Calculated properties

According to LDA on r2SCAN+rVV10 geometries, the NiSi2(001)/Pca2_1-ZrO2(001)/NiSi2(001) junction in short circuit with Ni termination of both electrodes (film thickness 8 cation planes, fluorite-structured NiSi2 strained in-plane to match the film, atomically sharp interfaces, single-domain state, P measured from cubic fluorite) (remark: the same calculation in HSE06 missed its lab check; the electrode is strained by up to 5.8%) has an electron Schottky barrier height with polarization pointing away from the interface of 2.03 eV, an electron injection barrier at the electrode to which the polarization points of 2.18 eV, a hole barrier height for polarization directed away from the interface of 1.75 eV and an E_F − E_V at the interface that the polarisation points towards of 1.60 eV.
According to r2SCAN on r2SCAN+rVV10 geometries, a Cu atom (in C5H7CuO2; bonded to O, and to 3 Ru of the surface) of the adsorbed product of the step Cu(acac)2 → Cu(acac)* + acac* on bare Ru(0001) slab (adsorption density 0.99 nm⁻²) (remark: the product may have lower forms) has a Bader atomic charge q(Cu) in the electronic ground state of 0.34 e, a Bader charge on Cu in the core-hole state, including the charge of the hole of 0.71 e and a ΔN_Bader of the adsorbate (core-hole state minus ground state, overestimates charge transfer) of 0.71.
According to rev-vdW-DF2//r2SCAN+rVV10, O-covered W(110) at a coverage of 3.5 O atoms/nm², starting from the clean surface (periodic surface cell, 0.85 nm² in area) (remark: r2SCAN+rVV10 missed its lab check on level shifts) has a work function of 4.97 eV and a modification-induced work function change, ΔΦ of -0.03 eV.
According to HSE06 + Boltzmann transport with a constant mean free path, ZrNiAl (space group P-62m) (r2SCAN structure) (remark: the same calculation in r2SCAN missed its lab check; so anisotropic that a polycrystal's value can lie far from the mean) has an apparent carrier conc. n_Hall at 295 K (from magnitude of avg. R_H) of 0.295 ×10²² cm⁻³.
At the rev-vdW-DF2 with spin-orbit coupling level, a two-quintuple-layer α-In2Se3 slab with stacking sequence AcBbA-BcCaB and both tetrahedral sides adjoining the van der Waals gap (with -1% biaxial strain applied, stacking notation starts at the bottom, capitals mark anions) (remark: not checked against measurements; a layer's own planes slip at some shifts, so it may keep its form only by symmetry) shows a VBM at Γ relative to the vacuum level above of -6.342 eV, a proportion of the valence-band-edge state localised in layer 1 from the bottom of 0.00 %, a proportion of the valence-band-edge state localised in layer 2 from the bottom of 100 %, an E_CBM(Γ) − E_vac (top side) of -5.931 eV, a CBM weight on layer 1 from the bottom of 49 % and a CBM weight on layer 2 from the bottom of 51 %.
According to r2SCAN-D4//PBE0-D3(BJ), the gas-phase reaction SiH2(CH3)2 → SiHCH3 + CH4 (remark: the same calculation in ωB97M-V missed its lab check on main-group barriers) has a transition-state enthalpy relative to reactants at 298 K, one step of 292.1 kJ mol⁻¹.
According to RPBE on rescaled r2SCAN geometries, the Cu_Al-B_i pair in Al (space group Fm-3m, cubic) (108 atoms in the defect-free supercell) (remark: not checked against measurements; takes r2SCAN's k-mesh correction, which is too large for this functional; may not be converged with the k-mesh) has a binding energy (most stable structure identified, positive for attraction and negative for repulsion) of 0.057 eV.
According to HSE06-D3(BJ)//r2SCAN+rVV10, the etch step (*Ge)SiCl3 + Cl(g) → *Ge• + SiCl4(g) (Cl• breaking the last Si-Ge back bond, from the Si side; once the site has reacted with 2 Cl2; Ge in place of two of the site's Si neighbours) on mono-Cl-terminated Si(100)-(2×1) (one Cl bonded to each dimer atom) (periodic surface cell, 1.18 nm² in area) (remark: not checked against measurements; includes the strain of a crowded layer) has a desorption energy of the gaseous reaction product of 0.42 eV.
At the r2SCAN ΔSCF on HSE06 geometries level, a Si atom (bonded to 4 O at 1.62 to 1.63 Å; 4.1 Å into the amorphous SiO2 from the interface) in a stack of SiO2 on Si(001) (model 3) (remark: atoms' shifts narrowly missed their lab check; one small model of the interface; the frozen core made Si's shifts 12% too large in test molecules; includes this model's interface dipole) shows an E_B − ⟨E_B⟩ for Si 2p (average taken inside the Si layer) of 4.52 eV.
According to r²SCAN, an In atom (bonded to 6 O; to 5 O without the defect; 2.65 Å from the defect) at interstitial H (charge -1; as a hydroxyl; nearest metals Zn at 2.5 Å, In at 2.7 Å, In at 2.9 Å, Zn at 3.0 Å and In at 3.4 Å) in a-InGaZnO4 at a low density of 5.24 g/cm³ (remark: not checked against measurements; a learned potential made the glass; the structure isn't a minimum in HSE06; it may ionize in a larger cell; metals trap two of the electrons, and in HSE06 such forms are almost never as stable as charge +1; without the cell's charged background, about 0.2 eV higher per unit of positive charge; with the core hole its sign may differ) has an initial-state In 1s core-level binding energy shift relative to the In average in the defect-free film of -0.59 eV and an initial-state In 1s core-level binding energy shift relative to the same atom in the defect-free structure of -0.56 eV.
At the HSE06-D3(BJ)//r2SCAN+rVV10 level, butanethiol adsorbed on hydroxylated hexagonal La2O3(0001) (10.0 OH/nm²) (1.20 nm² of surface per supercell) (remark: not checked against measurements; includes a rearrangement of the surface; the slab has a lower form; the surface has many forms, and lower ones may exist) shows an E_ads of the molecule (negative = bound) of -0.98 eV.
According to r2SCAN+rVV10, one K atom on a free-standing trigonal-prismatic (1H) WSe2 monolayer lacking one Se atom in the upper face and the Se atom directly beneath it (remark: this method missed its lab check) has an E_bind at the most favourable binding site, free-atom reference, positive when bound of 2.40 eV, a relative energy of the deepest site (zero: K atom in its bulk) of -1.48 eV and a lowest-energy-site energy with respect to an adatom on the pristine monolayer of -1.18 eV.
According to HSE, lanthanum incorporated on the titanium sublattice (La_Ti) in tetragonal BaTiO3 (space group P4mm, tetragonal) (remark: the perfect host is probably unstable at 0 K; a further charge may be stable; not checked against measurements) has a maximum stable charge state of 0.00 e and a lower end of the stable charge-state range of -1 e.
At the PBE0-D3(BJ)//ωB97X-D3(BJ) level, the gas-phase ligand exchange MoO2Cl2 + Si2H6 → MoH(O)2Cl + SiH3SiH2Cl (remark: not checked against measurements) shows a ΔH_rxn at 298 K of 45.3 kJ mol⁻¹.
At the ωB97M-V//ωB97X-D3(BJ) level, the gas-phase electron-impact dissociative ionization e + FeF2(CO)2 → FeF2(CO)⁺ + CO + 2e (remark: not checked against measurements) shows a thermodynamic energy threshold E_thr at 0 K of 10.41 eV.
According to r²SCAN, selenium incorporated on the silicon sublattice (Se_Si) in zinc-blende Si0.5Ge0.5 (ordered alloy, total magnetic moment 1 μB for q = +1 and 0 μB for q = 0) has a generalized coordinate change ΔQ, charge states +1/0 of 0.51 amu^½ Å and a peak atomic displacement for the +1/0 charge-state pair of 0.01 Å.
According to transition-state theory on r2SCAN-D4//PBE0-D3(BJ), the gas-phase reaction Y(NEt2)3 → YH(NEt2)2 + EtN=CHMe (remark: not checked against measurements; the saddle lies below the separated products) has a log10[k∞(200 °C)/s⁻¹] of 0.4, a log10[k∞(300 °C)/s⁻¹] of 4.1 and a log10[k∞(400 °C)/s⁻¹] of 6.4.
According to PBE0-D3(BJ) on r2SCAN+rVV10 geometries, the reaction Si-O + H2O → Si-OH + H-O of one molecule with one Si-O bond in amorphous SiOₓ with x = 1.5 (modelled as Si44O66) (at one 1.64 Å bond picked for a low transition state, with the attacked Si bonded to 3 O and 1 Si, and the leaving O to 2 Si at an angle of 141° to the bond) (remark: the same calculation in r2SCAN+rVV10 missed its lab check on reaction energies; the glass is a bond-switching model) has an energy change on reaction, starting from the free gas and the gas-free glass (negative when favoured) of -0.04 eV.
At the r²SCAN level, the Σ17 (223)[1-10] symmetric tilt grain boundary in CsCl-type RhAl (remark: not checked against measurements) shows a GB energy of 1.619 J m-2 and an area-normalized excess volume of 0.38 Å.
According to r2SCAN+rVV10, an isolated slab with 8 metal-atom layers built from bulk P21/c Hf0.5Zr0.5O2 in the (-101) orientation (Hf and Zr alternate layer by layer, nitrogen incorporated on each face as 1 × (2 N for 3 O) per 35 Å²) (remark: not checked against measurements) has a deviation of the cation interplanar spacing d_1,2 from its bulk value (planes indexed from the surface, averaged over the two film surfaces) of -18.7 %, a deviation of the cation interplanar spacing d_2,3 from its bulk value (planes indexed from the surface, averaged over the two film surfaces) of -2.8 %, a deviation of the cation interplanar spacing d_3,4 from its bulk value (planes indexed from the surface, averaged over the two film surfaces) of 4.4 % and a deviation of the cation interplanar spacing d_4,5 from its bulk value (planes indexed from the surface, averaged over the two film surfaces) of -0.3 %.
At the a collision-limit estimate on CCSD(T)//PBE0-D3(BJ) level, the gas-phase reaction AlFCl2 → AlCl2 + F (remark: not checked against measurements) shows a log10 of the upper limit to the high-pressure-limit rate constant (s⁻¹) at 200 °C of -53.9, a log10 of the upper limit to the high-pressure-limit rate constant (s⁻¹) at 300 °C of -41.6 and a log10 of the upper limit to the high-pressure-limit rate constant (s⁻¹) at 400 °C of -32.9.
According to ωB97M-V//ωB97X-D3(BJ), the reactant complex of the gas-phase abstraction Ru(CH2CHCHCH2)(PhEt) + CH3 → Ru(cyclo[C(CHCH3)CHCHCHCHCH])(CH2CHCHCH2) + CH4 (doublet; PhEt: ethylbenzene) (remark: not checked against measurements) has a 298 K enthalpy referenced to the isolated reactants of -8.0 kJ mol⁻¹.
At the r2SCAN+rVV10 level, the reaction MoO2Cl2 → MoO2Cl* + Cl* at a full inhibitor layer of trimethoxy(phenyl)silane (bound by SiPh(OMe)3 → SiC9H13O3* + ½ H2; 1.3 per nm²) on Mo(110) (clean surface) (1.54 nm² of surface per supercell) (remark: not checked against measurements) shows a reaction energy with the products still adsorbed, referenced to the separated reactants of -5.27 eV.
According to optB88-vdW//rev-vdW-DF2, the TiI4* + AlCl2* ⟶ AlCl2I* + TiI3* step at the Al-terminated γ-TiAl (110) slab (remark: the same calculation in rev-vdW-DF2 missed its lab check; an adsorbed state has a lower form, perhaps behind a barrier; DFT didn't follow the whole path) has a barrier height from the separately adsorbed reactants of 0.09 eV.